According to r2SCAN, ordered Cd0.5Zn0.5Se in P-4m2, No. 115 has a magnetic moment of 0.0 μB/atom.
According to LDA, YAuPb in F-43m has a density of 11.02 g/cm³, an energy above competing phases of -67 meV/atom and a states at Fermi level of 0.05 per eV per atom.